Calculated properties

Calculations on interstitial zinc (Zn_{i}) diffusion in molybdenum hemicarbide (Mo2C) (Pbcn) (cell edges ordered a < c < b) with r2SCAN yield a Bader charge of Zn (at the transition state) of 0.00 e, a magnetic moment of Zn (at the transition state) of 0 μB, a relaxation volume (at the transition state) of 15.0 Å³, a shortest Zn-Mo distance (at the transition state) of 2.26 Å and a shortest Zn-C distance (at the transition state) of 2.46 Å.
With r²SCAN on r²SCAN+rVV10 geometries, we obtain for a Zn atom (bonded to 2 C, and to N of the surface) of intact adsorbed ZnEt2 on NH2- and NH-covered beta-phase Si3N4(10-10) (4.5 and 4.5 per nm², respectively) (adsorption density 0.76 nm⁻²) a Bader charge of Zn (ground state) of 0.85 e, a Bader charge of Zn (with the core hole, counting its charge) of 1.40 e and an adsorbate's gain of Bader electrons with the core hole (which overstates the charge transfer) of 0.16.
Calculations on a surface Zn atom (bonded to 4 O; 2.5 Å below the adsorbate-free surface's top heavy atom) beside the adsorbed product of the step O-In(acac)2* + H2O → O-In(OH)(acac)* + Hacac (earlier: In(acac)3 binds at O-H and loses acac as Hacac) on amorphous InGaZnO4 bearing 6.9 OH groups per square nanometer (adsorption density 0.86 nm⁻²) with r²SCAN on r²SCAN+rVV10 geometries (remark: one small patch, and a learned potential made the glass; the surface is metastable, as it has a lower form; the product may have lower forms) yield a Bader charge of Zn (ground state) of 1.30 e and a Bader charge of Zn (with the core hole, counting its charge) of 1.90 e.
With r2SCAN, we obtain for a vacancy of S next to interstitial H in zinc-blende ZnS (F-43m) (charge -1) (remark: the vacancy's electrons may be shared out unevenly) a Bader charge of Zn (mean over 2 atoms 1.9 Å from the defect's centre) of 0.92 e, a Bader charge of Zn (mean over 2 atoms 2.4 Å from the defect's centre) of 0.52 e, a Bader charge of S (mean over 3 atoms 3.4 Å from the defect's centre) of -0.94 e, a Bader charge of S (one atom 3.5 Å from the defect's centre) of -0.94 e, a Bader charge of S (mean over 2 atoms 3.6 Å from the defect's centre) of -0.94 e and a Bader charge of S (mean over 2 atoms 3.7 Å from the defect's centre) of -0.94 e.